First-principles data

According to r2SCAN+rVV10 with HSE06 band edges, a CuZn(110)/antifluorite-structured Na2O(111) stack has an n-type SBH of 2.55 eV.
At the r2SCAN with HSE06 band edges level, a Hf2Si/Si(111) Schottky contact, with Sb segregated at the interface (remark: this method failed its lab check) shows an n-type SBH of 0.38 eV and a p-type SBH of 0.74 eV.
According to r2SCAN, Re3W in contact with a-Al2O3 (remark: a learned potential made the glass) has a vacuum work function of the electrode cleaved from the insulator of 4.378 eV and a work per unit area to separate the interface without relaxation of 2.136 J/m^2.
According to r2SCAN+rVV10, MoSTe on WS2 has a binding energy E_b of 18.17 meV/Å², a d_int of 3.679 Å and an interface dipole energy of -0.102 eV.
At the r2SCAN+rVV10 with HSE06 band edges level, MgTiO3(10-14) [R-3] on InP(110) [F-43m] shows a valence band offset ΔE_v (positive if lower in the substrate) of -3.28 eV and a conduction band offset ΔE_c (positive if lower in the substrate) of 0.61 eV.
At the r2SCAN level, a Cr3Si/Si(001) Schottky contact, with Li segregated at the interface shows an interface energy of 1.60 J/m^2.
According to r2SCAN+rVV10, ZnGeP2(110) [I-42d] on ZnSiAs2(110) [I-42d] (remark: not checked against measurements) has a valence band offset ΔE_v (positive if lower in the substrate) of -0.18 eV and a conduction band offset ΔE_c (positive if lower in the substrate) of -0.10 eV.
According to r2SCAN+rVV10, Ce(111) on Pb-ended PbTiO3(100) (tetragonal perovskite structure) (remark: this method failed its lab check) has a separation work of 1.42 J/m^2, an adhesion energy W_ad (capped at twice the metal's surface energy) of 1.42 J/m^2 and a contact angle of 91 degrees.